Computed values

When BeZnI4 (I222) is calculated with PBEsol+D3(BJ), the computed electronic band gap is 3.20 eV.
We ran HSE on GaGd3O (Pm-3m) (-3.6% axial strain along [001] at fixed cross-section) (remark: not the ground state) and found that its computed electronic band gap is 0.00 eV.